Calculated properties

| formula | method | VBM of the film relative to the substrate [eV] | CBM of the film relative to the substrate [eV] |
|---|---|---|---|
| I-42d CuInSe2(101) on P63/mmc MoSe2(0001) | r2SCAN+rVV10 with HSE06 band edges | 0.0506 | -0.609 |
| tetragonal PbTiO3(100) with a tetragonal ZnSnP2(100) overlayer | r2SCAN+rVV10 with HSE06 band edges | -0.0672 | -1.21 |
| TiO2(100) [P42/mnm] with a L-Mg2NF(001) overlayer | r2SCAN+rVV10 with HSE06 band edges | 1.65 | 1.95 |
| cubic GaAs(110) with an orthorhombic LaLuO3(100) overlayer | r2SCAN+rVV10 with HSE06 band edges | -2.73 | 2.52 |
| layered perovskite Ca3Ti2O7(100) with a tetragonal AlInP2(001) [zincblende (100)] overlayer | r2SCAN+rVV10 with HSE06 band edges | 2.45 | 0.609 |
| cubic HfO2(111) with a NaCl-type NaI(100) overlayer | r2SCAN+rVV10 with HSE06 band edges | 1.79 | 0.822 |
| Amm2 BaTiO3(010) on Pm-3m BaSnO3(110), fit 2 | r2SCAN+rVV10 with HSE06 band edges | 0.250 | 1.18 |
| P63mc AlN(10-10) on Pna21 ZnSiN2(100) | r2SCAN+rVV10 with HSE06 band edges | -0.496 | 0.268 |
| PbFCl-type LaSF(001) with a tetragonal ZnSnP2(100) overlayer | r2SCAN+rVV10 with HSE06 band edges | 1.17 | 0.533 |
| tetragonal K2PdCl4(100) with a tetragonal K2PtCl4(100) overlayer, coincidence cell 2 | r2SCAN+rVV10 with HSE06 band edges | 0.841 | 0.863 |
| tetragonal Cs2HgO2(001) with an orthorhombic BaZnF4(010) overlayer | r2SCAN+rVV10 with HSE06 band edges | -3.45 | 0.304 |
| CrVO4-type InVO4(011) with a monoclinic SrBiO3(011) overlayer | r2SCAN+rVV10 with HSE06 band edges | 2.21 | -1.35 |
| loellingite FeAs2(101) with a B1 MgO(100) overlayer | r2SCAN+rVV10 with HSE06 band edges | -2.30 | 3.07 |
| Pm-3m TlBr(110) on P63/mmc MoTe2(0001), fit 2 | r2SCAN+rVV10 with HSE06 band edges | -0.589 | 0.0526 |
| P63/mmc BaAgP(10-12) on C2/c SrGa4O7(100) | r2SCAN+rVV10 with HSE06 band edges | 4.09 | 0.446 |
| orthorhombic SrBi2Ta2O9(100) with a normal spinel MgIn2S4(100) overlayer | r2SCAN+rVV10 with HSE06 band edges | 1.59 | 0.582 |